DFT results

FeAl3N4 [P63mc, no. 186] by DFT-r2SCAN => shear modulus 106 GPa, Young's modulus 272 GPa
AlSi2ON3 [P63/m, no. 176] by DFT-r2SCAN => shear modulus 99 GPa, Young's modulus 257 GPa; vs expt.: Young's modulus = 230 GPa (β, ceramic)
Cu2Ta4O11 [P212121] by r2SCAN+U => shear modulus 44 GPa, Young's modulus 123 GPa
NiCu3Ga4Al4 [P-43m] by DFT-PBEsol => shear modulus 50 GPa, Young's modulus 129 GPa
FePtO2 [R-3m] by r2SCAN+U => shear modulus 78 GPa, Young's modulus 208 GPa
Bi2PdGeSb2O12 [P312, no. 149] by r2SCAN+rVV10 => shear modulus 70 GPa, Young's modulus 183 GPa
Bi2TeSe2 [P-3m1, no. 164] by DFT-r2SCAN => shear modulus 12 GPa, Young's modulus 31 GPa
BiCdO3 [R3, no. 146] by DFT-r2SCAN => shear modulus 38 GPa, Young's modulus 104 GPa
HfCu4Si2 [P42/mnm, no. 136] by DFT-r2SCAN => shear modulus 71 GPa, Young's modulus 186 GPa
Co2Si3Te3 [R-3, no. 148] by DFT-r2SCAN => shear modulus 78 GPa, Young's modulus 186 GPa
WIrB4 [P-6m2, no. 187] by DFT-r2SCAN => shear modulus 193 GPa, Young's modulus 482 GPa
Zn2GaAl [R3m] by r2SCAN+rVV10 => shear modulus 16.7 GPa, Young's modulus 47.1 GPa
PbHg3Ti4O12 [Im-3, no. 204] by r2SCAN+rVV10 => shear modulus 86 GPa, Young's modulus 227 GPa
TlNbO2Cl2 [Amm2, no. 38] by r2SCAN+rVV10 => shear modulus 20 GPa, Young's modulus 54 GPa
Fe3Co9Si4 [I4/mmm, no. 139] by DFT-r2SCAN => shear modulus 120 GPa, Young's modulus 308 GPa
ordered Hf0.5Ti0.5N [P63/mmc, no. 194] by DFT-r2SCAN => shear modulus 178 GPa, Young's modulus 437 GPa